We ran DFT (r2SCAN) on crystalline Ta3NbN4/a-Al2O3, interfacial oxygen 4.5 nm⁻² (remark: a learned potential made the glass) and found that its work function of the parted electrode is 6.048 eV. When Tl3Ir on amorphous Al2O3 is calculated with DFT (r2SCAN) (remark: a learned potential made the glass), the work function of the parted electrode is 3.441 eV and the unrelaxed work of separation is 0.317 J/m². When crystalline HfTiN2/a-Al2O3, interfacial oxygen 2 nm⁻² is calculated with DFT (r2SCAN) (remark: a learned potential made the glass), the work function of the parted electrode is 4.831 eV and the unrelaxed work of separation is 3.266 J/m². When In3Rh/a-HfSiO4 is calculated with DFT (r2SCAN) (remark: a learned potential made the glass), the work function of the parted electrode is 4.034 eV and the unrelaxed work of separation is 0.347 J/m². When Ni3Mo/a-ZrO2 is calculated with DFT (r2SCAN) (remark: a learned potential made the glass), the work function of the parted electrode is 4.458 eV and the unrelaxed work of separation is 2.071 J/m². When crystalline Mo3Ni/a-Al2O3 is calculated with DFT (r2SCAN) (remark: a learned potential made the glass), the work function of the parted electrode is 4.478 eV and the unrelaxed work of separation is 1.957 J/m². We ran DFT (r2SCAN) on WSi3 on amorphous HfO2 (remark: a learned potential made the glass) and found that its work function of the parted electrode is 4.752 eV and its unrelaxed work of separation is 1.630 J/m². When crystalline TiC on amorphous HfO2 with 7 O/nm² between them is calculated with DFT (r2SCAN) (remark: a learned potential made the glass), the work function of the parted electrode is 5.330 eV.